Computed values

vdW-DF2 gives LaPtSbO6 in P312 (remark: doubtful: it includes the strain energy of another functional's geometry) a heat of formation of -1.96 eV/atom.

vdW-DF3-opt1 predicts that Pt4Cu3Al in C2/m (remark: doubtful: it includes the strain energy of another functional's geometry) has a heat of formation of -0.44 eV/atom.

TM gives Ni2CuAl3 in P2_1/m an average DOS within approximately ±0.4 eV of the Fermi level of 0.300 states/eV per atom.

BEEF-vdW gives Cu_i[0] in SrZn2F6 in C2/m (36-atom cell, μi = μi(pure element)) (remark: doubtful: it includes the strain energy of another functional's geometry) a formation energy of 3.58 eV.

PBEsol gives the (100) surface of Ca2Pt2Ge in Fdd2 (4.9 Å film) a work function φ of 3.59 eV.

PBEsol gives Sc substituting for Ti in a sheet of HfZrTi2S8 (1 in 6) (remark: doubtful) a work function φ of 6.40 eV.

PBEsol predicts that As_N in Ti3GeN2 in P6_3/mmc (on 1 of 16 sublattice sites) has an average DOS within approximately ±0.4 eV of the Fermi level of 0.477 states/eV per atom.

evGW0@r2SCAN predicts that Ba3ZnN2O in P4/mmm has a calculated maximum bandgap in the neighbourhood of the Fermi energy of 0.810 eV and a calculated E_LUMO − E_HOMO of 0.810 eV.